[r2SCAN-D4//ωB97X-D3(BJ)] electron-induced loss of a singly charged chlorine cation from gas-phase Al(CF3)Cl2 leaving neutral Al(CF3)Cl and 2 free electrons (remark: not checked against measurements): 0 K thermochemical limit for the reaction = 17.93 eV
[r2SCAN-D4//ωB97X-D3(BJ)] reaction BH2(NCO)(g) + e⁻ → BH(NCO)⁺(g) + H(g) + 2e⁻ (remark: not checked against measurements): 0 K thermochemical limit for the reaction = 11.32 eV
[r2SCAN-D4//ωB97X-D3(BJ)] formation of the CO⁺/PtBr2⁻ ion pair in electron collisions with free PtBr2(CO) molecules (remark: not checked against measurements): 0 K thermochemical limit for the reaction = 12.41 eV
[r2SCAN-D4//ωB97X-D3(BJ)] the gas-phase dissociative ionization e⁻ + SnH3Et → SnH3⁺ + C2H5 + 2 e⁻ (remark: not checked against measurements): 0 K thermochemical limit for the reaction = 10.19 eV
[B2GP-PLYP-D3(BJ)//ωB97X-D3(BJ)] dipolar dissociation (DD) channel e⁻ + RhCl(PF3) → Cl⁻ + [Rh(PF3)]⁺ + e⁻ (gas phase) (remark: not checked against measurements; a ground state's spin is unsure): 0 K thermochemical limit for the reaction = 7.44 eV
[PBE0-D3(BJ)//ωB97X-D3(BJ)] dissociative electron attachment to gas-phase Ti(SH) giving Ti⁻ + SH (remark: not checked against measurements): 0 K thermochemical limit for the reaction = 3.12 eV
[ωB97M-V//ωB97X-D3(BJ)] gas-phase dissociative attachment (e + CH2FCHF2 → F + CH2FCHF⁻, anion made up of weakly associated fragments), parent molecule: 1,1,2-trifluoroethane (remark: not checked against measurements): 0 K thermochemical limit for the reaction = 2.96 eV
[r2SCAN-D4//ωB97X-D3(BJ)] the gas-phase dissociative ionization e⁻ + CH2ClBr → CHClBr + H⁺ + 2 e⁻: 0 K thermochemical limit for the reaction = 17.45 eV
[PBE0-D3(BJ)//ωB97X-D3(BJ)] gas-phase dissociative attachment (e + GeCl3(NiPr2) → NiPr2⁻ + GeCl3) (remark: not checked against measurements): 0 K thermochemical limit for the reaction = 2.24 eV
[ωB97M-V//ωB97X-D3(BJ)] gas-phase dissociative electron attachment e⁻ + InCl3(thf) → InCl2(thf)⁻ + Cl, thf: tetrahydrofuran (remark: not checked against measurements): 0 K thermochemical limit for the reaction = 1.19 eV
[PBE0-D3(BJ)//ωB97X-D3(BJ)] gas-phase dissociative ionization e⁻ + GeHMe → GeMe⁺ + H + 2 e⁻ (remark: not checked against measurements): 0 K thermochemical limit for the reaction = 9.80 eV
[CCSD(T)//ωB97X-D3(BJ)] N⁺ + I⁻ ion-pair channel in gas-phase electron–NI collisions (remark: not checked against measurements): 0 K thermochemical limit for the reaction = 13.09 eV
[B2GP-PLYP-D3(BJ)//ωB97X-D3(BJ)] the gas-phase dissociative electron attachment e⁻ + FeCl2(CO)4 → FeCl(CO)4 + Cl⁻ (remark: not checked against measurements): 0 K thermochemical limit for the reaction = -1.82 eV
[r2SCAN-D4//ωB97X-D3(BJ)] the gas-phase dissociative ionization e⁻ + ScCl2Br → ScClBr + Cl⁺ + 2 e⁻ (remark: not checked against measurements): 0 K thermochemical limit for the reaction = 18.28 eV
[PBE0-D3(BJ)//ωB97X-D3(BJ)] gas-phase dissociative ionization e⁻ + CuH(vtms) → Cu(vtms)⁺ (rearranged) + H + 2 e⁻, vtms: vinyltrimethylsilane (remark: not checked against measurements): 0 K thermochemical limit for the reaction = 8.81 eV
[B2GP-PLYP-D3(BJ)//ωB97X-D3(BJ)] reaction C2F3I(g) + e⁻ → CF2CI⁺(g) + F(g) + 2e⁻, parent molecule: trifluoroiodoethylene (remark: this method's mean absolute error is over its lab check's limit): 0 K thermochemical limit for the reaction = 13.62 eV
[CCSD(T)//ωB97X-D3(BJ)] gas-phase DEA reaction BCl2Br + e⁻ → BCl2⁻ + Br (remark: not checked against measurements): 0 K thermochemical limit for the reaction = 2.80 eV
[B2GP-PLYP-D3(BJ)//ωB97X-D3(BJ)] gas-phase dissociative electron attachment e⁻ + InMe2(NSi2H6) → InMe(NSi2H6) + CH3⁻ (remark: not checked against measurements): 0 K thermochemical limit for the reaction = 2.69 eV
[B2GP-PLYP-D3(BJ)//ωB97X-D3(BJ)] dissociative electron attachment to gas-phase CF3CO yielding F⁻ and CF2CO, parent molecule: trifluoroacetyl radical (remark: not checked against measurements): 0 K thermochemical limit for the reaction = 0.45 eV
[ωB97M-V//ωB97X-D3(BJ)] reaction TiCl3(NCO)(g) + e⁻ → TiCl2(NCO)⁺(g) + Cl(g) + 2e⁻ (remark: not checked against measurements): 0 K thermochemical limit for the reaction = 12.56 eV
[B2GP-PLYP-D3(BJ)//ωB97X-D3(BJ)] gas-phase DEA reaction SiHF2Br + e⁻ → SiF2Br⁻ + H (remark: not checked against measurements): 0 K thermochemical limit for the reaction = 1.29 eV
[r2SCAN-D4//ωB97X-D3(BJ)] formation of the C2H4⁺/SnH2⁻ ion pair in electron collisions with free SnH2(C2H4) molecules (remark: not checked against measurements): 0 K thermochemical limit for the reaction = 9.50 eV
[r2SCAN-D4//ωB97X-D3(BJ)] gas-phase dissociative electron attachment e⁻ + AlMe2(OPh) → AlMe(OPh) + CH3⁻ (remark: not checked against measurements): 0 K thermochemical limit for the reaction = 3.40 eV
[B2GP-PLYP-D3(BJ)//ωB97X-D3(BJ)] the gas-phase dissociative ionization e⁻ + RhCp(C2Me2) → RhCp + MeC≡CMe⁺ + 2 e⁻, C2Me2: 2-butyne (remark: not checked against measurements): 0 K thermochemical limit for the reaction = 12.33 eV
[ωB97M-V//ωB97X-D3(BJ)] dissociative electron attachment to gas-phase NH2Br yielding Br⁻ and NH2 (remark: not checked against measurements): 0 K thermochemical limit for the reaction = -1.13 eV
[CCSD(T)//ωB97X-D3(BJ)] dissociative electron attachment to gas-phase IrBr(CO) yielding Br⁻ and Ir(CO) (remark: not checked against measurements): 0 K thermochemical limit for the reaction = -0.50 eV
[ωB97M-V//ωB97X-D3(BJ)] gas-phase dissociative electron attachment e⁻ + FeCp → Fe⁻ + Cp (remark: not checked against measurements; unsure, as CCSD(T) disagrees; a ground state's spin is unsure): 0 K thermochemical limit for the reaction = 2.23 eV
[r2SCAN-D4//ωB97X-D3(BJ)] gas-phase ion-pair formation e⁻ + MeOCH2CH2OMe → CH3OCH2CH2OCH2⁺ (rearranged) + H⁻ + e⁻, parent molecule: 1,2-dimethoxyethane (remark: not checked against measurements): 0 K thermochemical limit for the reaction = 9.49 eV
[B2GP-PLYP-D3(BJ)//ωB97X-D3(BJ)] the gas-phase dissociative electron attachment e⁻ + B(SiH3) → B + SiH3⁻ (remark: not checked against measurements; a structure keeps a stray imaginary mode): 0 K thermochemical limit for the reaction = 1.18 eV
[PBE0-D3(BJ)//ωB97X-D3(BJ)] dipolar dissociation (DD) channel e⁻ + GaHBr → H⁻ + [GaBr]⁺ + e⁻ (gas phase) (remark: not checked against measurements): 0 K thermochemical limit for the reaction = 9.93 eV
[B2GP-PLYP-D3(BJ)//ωB97X-D3(BJ)] the gas-phase dissociative ionization e⁻ + SnCl4(NH3) → SnCl4⁺ + NH3 + 2 e⁻ (remark: not checked against measurements): 0 K thermochemical limit for the reaction = 11.86 eV
[CCSD(T)//ωB97X-D3(BJ)] electron-induced loss of a singly charged chlorine cation from gas-phase TiCl3(NH3) leaving neutral TiCl2(NH3) and 2 free electrons (remark: not checked against measurements; some of this molecule's thresholds have a large triples correction): 0 K thermochemical limit for the reaction = 17.48 eV